Simulation summary

With r2SCAN, we obtain for La3Mn4Si4 [I-43m] an enthalpy of formation of -0.53 eV per atom.